Computed values

a-InGaZnO (In:Ga:Zn = 3:1:1), O atom (bonded to 1 In, 1 Ga and 1 Zn; 3.87 Å from the defect) at interstitial H (charge -1; as H on metal; nearest metals In at 1.8 Å, In at 1.9 Å, In at 3.1 Å, In at 3.3 Å and Ga at 3.4 Å); HSE06 on r2SCAN geometries (remark: such values missed their lab check; a learned potential made the glass; usually not the lowest form at this charge); quadrupole coupling C_Q of ¹⁷O: 4.63 MHz
Al2O3(1-102) (α phase) with a hydroxylated surface of 4.1 terminal and 4.1 bridging OH per square nanometre, etch step *Al + *OH + HF(g) + NH3(g) → *Al-F + H2O(g) + NH3(g) (HF turning OH into H2O, with NH3 as the proton's relay), 1.22 nm² cell; HSE06-D3(BJ)//r2SCAN+rVV10 (remark: not checked against measurements); co-adsorption energy of both molecules before reaction (negative if bound): -2.52 eV; reaction energy (from the separated reactants to the separated products): -0.22 eV; reaction energy (from the separated reactants to the separated products, at the best site found): -0.52 eV; reaction energy (from the separated reactants to the adsorbed products, before desorption): -2.86 eV
the aqueous reaction H3PO4 + Ti(OH)(OSiH3)3 → Ti(OH)(OSiH3)2(OP(O)(OH)2) + SiH3(OH), undissociated molecules at 1 mol/L in pure water, no explicit solvent; r2SCAN-D4/SMD//B3LYP-D4 (remark: checked against only a few measurements); Gibbs energy of reaction at 25 °C: 8.1 kJ/mol
initially bare Ir(100), after adsorbing 3.4 O per nm², reaction 1/2 O2(g) → O(surface), 1.18 nm² cell; RPBE//r2SCAN+rVV10 (remark: r2SCAN+rVV10 missed its lab check); mean reaction energy (from zero up to this coverage): -1.68 eV; mean reaction energy (from 0.9 per nm² up to this coverage): -1.69 eV
a-InGaZnO (In:Ga:Zn = 5:1:6), In atom (neighbours O at 2.05, 2.05 and 2.14 Å; nearest metal Zn at 3.34 Å; 1.96 Å from the defect) with the most spin in its sphere at an O vacancy with one H 2.7 Å away (charge 0; as H on metal; the missing O was bonded to 2 In and 2 Zn; the metals nearest to the vacant site are In at 2.0 Å, Zn at 2.0 Å, In at 2.2 Å, Zn at 2.7 Å and Ga at 3.6 Å); DFT (r2SCAN) (remark: a learned potential made the glass; this form is never the stable one in HSE06); net s spin on the atom (in its PAW sphere): 0.149 electrons; net p spin on the atom (in its PAW sphere): 0.117 electrons; net d spin on the atom (in its PAW sphere): -0.004 electrons
amorphous WO3, reaction W-O + H2O → W-OH + H-O of one molecule with one W-O bond, at one 1.76 Å bond picked for a low transition state, with the attacked W bonded to 5 O, and the leaving O to 2 W at an angle of 126° to the bond; r2SCAN+rVV10 (remark: a learned potential made the glass; other bonds change too; its cells are open ones, with large voids); zero-point correction to the energy of the molecule beside the bond before it reacts (relative to the free gas and the empty glass): 0.12 eV; zero-point correction to the transition-state energy (relative to the free gas and the empty glass): 0.00 eV; zero-point correction to the reaction energy (from the free gas and the empty glass): 0.09 eV
short-circuited metal-insulator-metal stack (metal: Mo(110), insulator: wurtzite Al0.67Sc0.33N(0001)), 8 cation planes thick, ordered alloy with zigzag chains of the rarer cation, bcc Mo strained to fit the film, single domain, with 1/3 O added for each outermost cation at its top interface, polarized away from the top interface; RPBE on r2SCAN+rVV10 geometries (remark: not checked against measurements; an interface reacted; includes any change in the interface's reconstruction); energy change from the stoichiometric interface (relative to O2 at 0 K, uncorrected): -2.70 eV per O added
etch reaction of SiH(OH)2-SiH3 with NH4⁺/F⁻ (silicon cluster model, Si-Si bond breaking, aqueous), 3 further explicit waters, etchant at 1 mol/L, its parts already together, associative path; ωB97M-V/SMD//B3LYP-D4 (remark: this method missed its lab check); Gibbs energy of the reactant complex relative to the separated reactants (25 °C): 11.0 kJ/mol; Gibbs energy of the first transition state relative to the separated reactants (Si-F forms, 25 °C): 34.8 kJ/mol; Gibbs energy of the first intermediate relative to the separated reactants (adduct, 25 °C): 22.9 kJ/mol; Gibbs energy of the second transition state relative to the separated reactants (Si-Si breaks, 25 °C): 45.6 kJ/mol; Gibbs energy of the second intermediate relative to the separated reactants (with the bond broken and a new group on the center, 25 °C): 24.7 kJ/mol; Gibbs energy of the product complex relative to the separated reactants (25 °C): -92.3 kJ/mol
β-Si3N4(0001) with 6.0 NH2 and 6.0 NH per nm², band of the twist of CH2 bonded to C and Si (mixed with the rock of CH3 bonded to C; one mode per cell) at the reacting site after the step N-H* + Si(nPr)(OMe)3 → N-Si(nPr)(OMe)2* + MeOH, 1.5 nm² cell; DFT-PBEsol (remark: such values missed their lab check in r2SCAN+rVV10; the product may have lower forms); harmonic wavenumber: 972 cm-1
monoclinic HfO2, space group P21/c, with Sc on 3.12% and V on 3.12% of cation sites, stress-free, one quasi-random Hf30ScVO64 cell; r2SCAN+rVV10; effective coordination number of Sc: 6.5; mean bond length of Sc: 2.144 Å; effective coordination number of Hf: 6.7; mean bond length of Hf: 2.123 Å; effective coordination number of V: 4.5; mean bond length of V: 1.863 Å
clean m-HfO2(-111), Sn atom (in C6H18N3Sn; bonded to 3 N, and to 2 O of the surface) of the adsorbed product of the step Sn(NMe2)4 → Sn(NMe2)3* + NMe2*, coverage 0.76 per nm²; HSE06 ΔSCF on r2SCAN+rVV10 geometries (remark: its lab check passed, but had no case like this; its calibration, in a metal, may not carry over; the product may have lower forms); core-level Sn 3d5/2 binding energy (from the vacuum level of the adsorbate-free surface, calibrated to one measured line): 492.25 eV
OH-terminated α-cristobalite SiO2(101) bearing 4.9 single Si–OH groups per square nanometer, N atom (in C4H13N2O3Si; bonded to 2 C and Si; one of 2 alike) of the adsorbed product of the step O-SiH(NMe2)2* + O3 → O-SiH(NMe2)(NMeCH2-OOOH)* (earlier: SiH(NMe2)3 binds at O-H and loses NMe2 as HNMe2), coverage 0.61 per nm²; HSE06 ΔSCF on r2SCAN+rVV10 geometries (remark: its lab check passed, but had no case like this; the product may have lower forms); core-level N 1s binding energy (from the vacuum level of the adsorbate-free surface, calibrated to one measured line): 404.65 eV